DFT results

Calculations on the reaction HCl(g) → HCl(surface, split or whole) on rearranged form of amorphous Si3N4 with NH2 and NH, after adsorbing 3.4 HCl per nm² (1.16 nm² cell) with HSE06//r2SCAN+rVV10 (remark: not checked against measurements; a rebuilt layer, which a real surface needn't reach; its edge-sharing tetrahedra may be unusually reactive; one patch of a glass that a learned potential made) yield a mean ΔE_rxn from zero up to this coverage of -1.37 eV and a coverage-averaged reaction energy, 1.7 nm⁻² → this coverage of -1.17 eV. Calculations on the reaction O(surface) + F2(g) → 2 F(surface) + 1/2 O2(g) on initially bare α-quartz SiO2(0001), closed by siloxane bridges, after replacing 4.9 O per nm² by 2 F each (1.44 nm² cell) with RPBE//r2SCAN+rVV10 (remark: not checked against measurements; a rebuilt layer, which a real surface needn't reach) yield a mean ΔE_rxn from zero up to this coverage of -4.50 eV. Calculations on the reaction O(surface) + 1/2 S2(g) → S(surface) + 1/2 O2(g) on initially bare bixbyite In2O3(111), after replacing 6.8 O per nm² by S (A = 1.78 nm² per surface cell) with RPBE//r2SCAN+rVV10 (remark: not checked against measurements) yield a mean ΔE_rxn from zero up to this coverage of 0.91 eV. Calculations on the reaction OH(surface) + HF(g) → F(surface) + H2O(g) on hydroxylated wurtzite ZnO(0001), with 5.6 bridging OH per nm², after replacing 0.9 OH per nm² by F (1.08 nm² cell) with RPBE//r2SCAN+rVV10 (remark: not checked against measurements; the polar slab has an unscreened field) yield a mean ΔE_rxn from zero up to this coverage of -0.45 eV. With RPBE//r2SCAN+rVV10, we obtain for the reaction 1/2 H2(g) → H(surface) on bare Al(110) following hydrogen adsorption, 6.7 × 10¹⁴ cm⁻² H added (A = 0.90 nm² per surface cell) (remark: r2SCAN+rVV10 missed its lab check; a rebuilt layer, which a real surface needn't reach) a mean ΔE_rxn from zero up to this coverage of 0.09 eV and a coverage-averaged reaction energy, 4.4 nm⁻² → this coverage of 0.05 eV. With RPBE//r2SCAN+rVV10, we obtain for the reaction H(g) → H(surface) on H-covered TiN(100) at a coverage of 16.8 H atoms/nm², starting from the clean surface (A = 0.71 nm² per surface cell) (remark: not checked against measurements; a rebuilt layer, which a real surface needn't reach) a mean ΔE_rxn from zero up to this coverage of -2.17 eV. With rev-vdW-DF2//r2SCAN+rVV10, we obtain for the reaction H(g) → H(surface) on bare Pd(111) following hydrogen adsorption, 22.9 × 10¹⁴ cm⁻² H added (A = 0.79 nm² per surface cell) (remark: r2SCAN+rVV10 missed its lab check; its electronic state is in doubt; r2SCAN+rVV10's magnetism here may be an artefact) a mean ΔE_rxn from zero up to this coverage of -2.77 eV. Calculations on the reaction HCl(g) → HCl(surface, split or whole) on HCl-treated TiO2 anatase (101) (bare before treatment, 2.6 HCl/nm² adsorbed) (A = 1.16 nm² per surface cell) with r2SCAN+rVV10 (remark: not checked against measurements) yield a mean ΔE_rxn from zero up to this coverage of -1.21 eV and a coverage-averaged reaction energy, 1.7 nm⁻² → this coverage of -1.25 eV. With r2SCAN+rVV10, we obtain for the reaction HCl(g) → HCl(surface, split or whole) on structurally rearranged OH-functionalized amorphous Al2O3 that has adsorbed 0.9 HCl molecules per square nanometer (A = 1.11 nm² per surface cell) (remark: not checked against measurements; a rebuilt layer, which a real surface needn't reach; one patch of a glass that a learned potential made) a mean ΔE_rxn from zero up to this coverage of -1.25 eV. With RPBE//r2SCAN+rVV10, we obtain for the reaction HF(g) → HF(surface, split or whole) on rearranged form of bare monoclinic HfO2(001), after adsorbing 0.9 HF per nm² (1.05 nm² cell) (remark: not checked against measurements) a mean ΔE_rxn from zero up to this coverage of -2.23 eV. With rev-vdW-DF2//r2SCAN+rVV10, we obtain for the reaction HF(g) → F(surface) + 1/2 H2(g) on initially bare Ru(0001), after adsorbing 5.3 F per nm² (0.76 nm² cell) (remark: r2SCAN+rVV10 missed its lab check) a mean ΔE_rxn from zero up to this coverage of -0.36 eV. With r2SCAN+rVV10, we obtain for the reaction N(surface) + 3/2 F2(g) → 3 F(surface) + 1/2 N2(g) on AlN(10-10), with one F on each top Al and one H on each top N, after replacing 1.1 N per nm² by 3 F each (A = 0.93 nm² per surface cell) (remark: not checked against measurements; a rebuilt layer, which a real surface needn't reach) a mean ΔE_rxn from zero up to this coverage of -9.77 eV. Calculations on the reaction O(g) → O(surface) on initially bare Rh(100), after adsorbing 10.5 O per nm² (1.15 nm² cell) with RPBE//r2SCAN+rVV10 (remark: r2SCAN+rVV10 missed its lab check; a rebuilt layer, which a real surface needn't reach) yield a mean ΔE_rxn from zero up to this coverage of -4.23 eV. Calculations on the reaction 1/2 Cl2(g) → Cl(surface) on bare Mo(100) following chlorine adsorption, 1.3 × 10¹⁴ cm⁻² Cl added (A = 0.79 nm² per surface cell) with r2SCAN+rVV10 (remark: this method missed its lab check; a rebuilt layer, which a real surface needn't reach; r2SCAN+rVV10's magnetism here may be an artefact) yield a mean ΔE_rxn from zero up to this coverage of -3.46 eV. Calculations on the reaction Cl(g) → Cl(surface) on initially bare cubic TaN(100), after adsorbing 2.6 Cl per nm² (0.77 nm² cell) with RPBE//r2SCAN+rVV10 (remark: not checked against measurements; the starting surface has a lower form) yield a mean ΔE_rxn from zero up to this coverage of -3.74 eV. With rev-vdW-DF2//r2SCAN+rVV10, we obtain for the reaction HCl(g) → Cl(surface) + 1/2 H2(g) on initially bare Cu(100), after adsorbing 3.9 Cl per nm² (1.01 nm² cell) (remark: r2SCAN+rVV10 missed its lab check) a mean ΔE_rxn from zero up to this coverage of -1.24 eV.